Computed values

We ran DFT-PBE on SiGeN2O (Cc) and found that its mixing energy relative to Ge₂N₂O and Si₂N₂O in the Cmc21 structure is 2.185 meV/atom.